{"compound": "Ta₃B₂Si", "space_group": "C2/m", "method": "LDA", "electronic DOS in a window of about ±0.4 eV centered on the Fermi energy [states/eV per atom]": 0.358}
{"compound": "ordered Sn₀.₂₅Ge₀.₇₅", "space_group": "Fmm2", "system": "arsenic atom occupying a tin lattice site, substituted fraction x = 1/8", "method": "revPBE", "remark": "doubtful", "electronic DOS in a window of about ±0.4 eV centered on the Fermi energy [states/eV per atom]": 0.149}
{"compound": "Al7Mo", "space_group": "Pm-3", "system": "neutral H interstitial, 32-atom cell", "method": "r2SCAN", "electronic DOS in a window of about ±0.4 eV centered on the Fermi energy [states/eV per atom]": 0.256}
{"compound": "Ti₃IrSi₄", "space_group": "Pm", "system": "bismuth atom occupying a silicon lattice site (site 4 of 4), 25% Bi doping", "method": "PBE", "electronic DOS in a window of about ±0.4 eV centered on the Fermi energy [states/eV per atom]": 0.628}
{"compound": "ZrTi₂N₃", "space_group": "P-3m1", "system": "neutral interstitial hydrogen atom, 24-atom host supercell", "method": "r2SCAN", "electronic DOS in a window of about ±0.4 eV centered on the Fermi energy [states/eV per atom]": 0.365}
{"compound": "LaScH₄", "space_group": "R-3m", "system": "neutral scandium vacancy, 24-atom host supercell", "method": "LDA", "electronic DOS in a window of about ±0.4 eV centered on the Fermi energy [states/eV per atom]": 0.250}
{"compound": "CsRbAg2F6", "space_group": "I422", "method": "PBEsol", "electronic DOS in a window of about ±0.4 eV centered on the Fermi energy [states/eV per atom]": 0.251, "mixing enthalpy with respect to I4/mcm CsAgF₃ and I4/mcm RbAgF₃ [meV atom⁻¹]": 1.704}
{"compound": "YCI", "system": "lutetium atom occupying an yttrium lattice site in a sheet, substituted fraction x = 1/8", "method": "RPBE", "electronic DOS in a window of about ±0.4 eV centered on the Fermi energy [states/eV per atom]": 0.262}
{"compound": "InMn2AlGe2", "space_group": "P4mm", "system": "Si substituting for Ge (next to 1 Al, 4 In and 4 Mn), 12.5% Si", "method": "LDA", "electronic DOS in a window of about ±0.4 eV centered on the Fermi energy [states/eV per atom]": 0.622, "spin polarisation of the electronic states near the Fermi level [%]": -17.99, "total magnetic moment per cell [Bohr magnetons]": 16.35, "maximum atom-resolved spin moment [Bohr magnetons]": 2.202}
{"compound": "ordered Hf₀.₅Zr₀.₅CuSi₂", "space_group": "P4mm", "method": "PBE", "electronic DOS in a window of about ±0.4 eV centered on the Fermi energy [states/eV per atom]": 0.344}
{"compound": "Pt₃Te₂Se₂S₂", "space_group": "P1", "method": "PBE", "remark": "doubtful", "electronic DOS in a window of about ±0.4 eV centered on the Fermi energy [states/eV per atom]": 0.263}
{"compound": "orthorhombic PtSi", "system": "neutral platinum vacancy, -2% biaxial strain in the (001) plane, 32-atom supercell", "method": "PBE", "electronic DOS in a window of about ±0.4 eV centered on the Fermi energy [states/eV per atom]": 0.246}
{"compound": "Rh₃Al", "space_group": "P6₃/mmc", "system": "neutral aluminum antisite on the rhodium site, 24-atom host supercell", "method": "r2SCAN", "electronic DOS in a window of about ±0.4 eV centered on the Fermi energy [states/eV per atom]": 0.835}
{"compound": "RuRhAl₂", "space_group": "P4/mmm", "system": "neutral rhodium antisite on the ruthenium site, 32-atom host supercell", "method": "PBEsol", "remark": "doubtful", "electronic DOS in a window of about ±0.4 eV centered on the Fermi energy [states/eV per atom]": 0.342}
{"compound": "Ti₂Al₅", "space_group": "R-3m", "system": "silicon atom occupying an aluminum lattice site (site 1 of 3), 5% Si doping", "method": "PBE", "electronic DOS in a window of about ±0.4 eV centered on the Fermi energy [states/eV per atom]": 0.654}
{"compound": "WN", "space_group": "P6₃mc", "system": "neutral tungsten vacancy, 36-atom host supercell", "method": "r2SCAN", "electronic DOS in a window of about ±0.4 eV centered on the Fermi energy [states/eV per atom]": 0.560}